DFT results

Formula & Space group & System & expt. & Functional & Remark & Result \\
\hline
orthorhombic Al2 Ir1 & Immm, No. 71 & - & - & GGA-PBEsol & - & volume 14.0 Å³/atom \\
orthorhombic Cs1 Cu1 Se2 Zn1 & Cmme, No. 67 & - & - & DD-RSH-CAM & - & theoretical band gap 3.84 eV \\
cubic AlNbO4 (aluminum niobate) & F-43m, No. 216 & - & - & r²SCAN & - & mean electron mass 2.39 m_e \\
orthorhombic Nb2 Ta1 & Cmcm, No. 63 & - & - & HSE & without LO-TO splitting & top optical phonon 199 cm-1 \\
cubic Al1 Ir1 Li1 Ta1 & F-43m, No. 216 & +3% (001) biaxial strain & - & r²SCAN & - & energy relative to the unstrained cell 21.89 meV/atom; mean in-plane stress, positive in tension 7.972 GPa \\
rhombohedral Mg3 S4 Zn1 & R-3m, No. 166 & - & - & PET-MAD-S 1.6 (machine-learned potential) & - & energy of formation -1.45 eV/atom \\
rhombohedral Ca1 La2 O6 V1 & R-3, No. 148 & - & - & r²SCAN & - & largest spin moment on one atom 0.827 μB \\
InAlN2 & R-3m & +1.2% biaxial strain in the (0001) plane & Al0.5In0.5N (alloy, wurtzite, P63mc): optical gap = 2.56 eV (film, sputtered on sapphire, degenerate n-type 10^20-10^21 cm-3, Burstein-Moss shifted) & r²SCAN & - & theoretical smallest direct gap 2.752 eV \\